Computed values

Calculations on the gas-phase abstraction Pt(CH3)2(CO)2 + OH → Pt(CH2)(CH3)(CO)2 + H2O with ωB97M-V//ωB97X-D3(BJ) yield an Eckart transmission coefficient for the highest-energy transition state at 100 °C of 1, an Eckart transmission coefficient for the highest-energy transition state at 200 °C of 1, an Eckart transmission coefficient for the highest-energy transition state at 300 °C of 1 and an Eckart transmission coefficient for the highest-energy transition state at 400 °C of 1. With GGA-PBEsol, we obtain for diffusion of the pair of substitutional Cl and a vacancy on Al sites along the (211) twin boundary in θ-CuAl2 (remark: not checked against measurements) a segregation energy of the defect from the CuAl₂ lattice interior (negative = trapped at the boundary) of -0.55 eV. With harmonic transition-state theory on RPBE//rev-vdW-DF2, we obtain for TiI₄* → TiI₃* + I* on Ti-precovered, Al-terminated Al₃Ti(110) (17.9 Ti/nm²) (A = 1.4 nm²) (remark: the program warned about an electronic state; it may split as it lands; may be too fast, as any rise to the separated fragments isn't counted) a log10 k_fwd (s⁻¹) at 200 °C of 12.2, a log10 k_fwd (s⁻¹) at 300 °C of 12.3 and a log10 k_fwd (s⁻¹) at 400 °C of 12.3. With PBEsol ΔSCF on HSE06 geometries, we obtain for a Si atom (bonded to 3 N at 1.72 to 1.86 Å and 1 Si at 2.46 Å; 3.5 Å from the defect's centre; 0.3 Å into the amorphous Si3N4 from the interface) at interstitial H (charge +1; 0.4 Å into the Si from the interface) in a stack of Si3N4 on Si(001) (remark: atoms' shifts narrowly missed their lab check; one small model of the interface; the frozen core made Si's shifts 12% too large in test molecules) a Si 2p core-level shift (CLS) referenced to the same atom in the defect-free cell of 0.30 eV, a Si 2p chemical shift due to initial-state effects, relative to the same atom in the defect-free system of 0.32 eV and a final-state contribution to the Si 2p core-level shift relative to the same atom without the defect of -0.02 eV. Calculations on the gas-phase dissociation FeCpMe(CO)2 → FeCpMe(CO) + CO with B2GP-PLYP-D3(BJ)//ωB97X-D3(BJ) (remark: not checked against measurements) yield a bond dissociation energy at 0 K of 2.14 eV. With rev-vdW-DF2//r2SCAN+rVV10, we obtain for the reaction H(g) → H(surface) on clean Ag(111) surface after uptake of 4.6 H atoms/nm² (cell area 0.86 nm²) (remark: r2SCAN+rVV10 missed its lab check) a mean reaction energy between zero coverage and this coverage of -2.26 eV. With HSE06 hybrid DFT, we obtain for a Vac_Y-Si_Y pair in cubic Y₂O₃ in Ia3̄ (charge -1, spin 1/2, on the Y site with 6 O at a mean 2.28 Å and the Y site with 6 O at a mean 2.28 Å, about C1 symmetry, nucleus: O with 1 Si at 1.68 Å and 3 Y at 2.53 to 2.87 Å, 2.72 Å from the atom with the most spin) (remark: this charge is never the stable one) a site-projected net spin of p character (PAW sphere) of 0.047 electrons. With r2SCAN molecular dynamics, we obtain for a recoiling Se atom in WSe2 (2H polytype, bonded to 3 W, 150-atom cell at 0 K, at r2SCAN+rVV10's lattice, kicked along [0.8 -1 0.2 -0.14], 60° from pointing at a bonded neighbour, on a line that passes 1.5 Å from the Se atom 3.0 Å ahead) (remark: may be off, as a trajectory didn't conserve energy well) a peak kinetic energy of the most energetic secondary recoil for a primary recoil of 15.7 eV of 1.5 eV. With harmonic transition-state theory on r2SCAN+rVV10//rev-vdW-DF2, we obtain for SiClN(CH₃)₂* → N(CH₃)₂* + SiCl* on Si/Ti-terminated Ti₅Si₃(0001) (remark: the same calculation in rev-vdW-DF2 missed its lab check on barriers; run without spin, with rev-vdW-DF2's change with spin added; the program warned about an electronic state) a log10 k_fwd (s⁻¹) at 200 °C of -0.7, a log10 k_fwd (s⁻¹) at 300 °C of 1.9, a log10 k_fwd (s⁻¹) at 400 °C of 3.7 and a log10 of the reverse rate constant in s⁻¹ at 300 °C, per site at unit coverages of 3.1. With ωB97M-V/SMD//B3LYP-D4, we obtain for the intermediate in the aqueous cleavage of the Ge-O bond of Ge(GeH3)3-OGeH3 (a cluster model of germanium's native oxide) by HCl (3 further explicit waters, etchant at 1 mol/L, its parts already together, associative path; at this point: adduct) a Wiberg index of the scissile Ge–O bond to the leaving group of 0.29, an IAO net charge q(Ge) of the central atom of 0.28 e, an IAO partial charge of the leaving oxygen atom of -0.81 e and a WBI(Ge–Cl, new bond) of 0.43. Calculations on one impact of a neutral 25 eV Ar atom on GaN(0001) with 0.75 ML Cl (three per four top-layer Ga atoms) (normal incidence, aimed 0.1 Å from the highest atom (Cl), path passing 0.13 Å from Cl 2.1 Å above the top and 0.40 Å from Ga at the top, slab at 0 K, depth below the host's highest atom (negative above)) with r2SCAN molecular dynamics (remark: one trajectory, not a mean) yield a depth of the impinging particle after 1.2 fs of simulation time of -5.77 angstrom, a depth of the impinging particle after 7.1 fs of simulation time of -5.12 angstrom, a depth of the impinging particle after 13 fs of simulation time of -4.47 angstrom, a depth of the impinging particle after 19.4 fs of simulation time of -3.83 angstrom, a depth of the impinging particle after 24.2 fs of simulation time of -3.47 angstrom and a depth of the impinging particle after 38.4 fs of simulation time of -3.29 angstrom. Calculations on Nᵢ in AlN (total magnetization (μB): 1 for q = +2, 2 for q = +1) with DD-r2SCAN (remark: such values missed their lab check) yield a full width at half maximum of the emission band at 0 K for electron capture at charge +2 of 0.63 eV.